Calculated properties

| Compound | Space group | Method | Remark | Formation energy [eV/atom] |
|---|---|---|---|---|
| tetragonal NiCoW2 | P4/mmm | WC | not the ground state; doubtful: it includes the strain energy of another functional's geometry | 0.2 |
| cubic Mg4Te3Se | P-43m | DFT-LDA | - | -0.9 |
| La2ScTiO6 | I4/m | GGA-PBE | - | -3.3 |
| Pb3TiZr2O9 | Cmmm | r2SCAN meta-GGA | - | -2.7 |